First-principles data

Formula, System, Theory, Substitutional energy [eV]
orthorhombic silver aluminate, "iridium atom occupying a silver lattice site, 1 in 8", r2SCAN, 2.90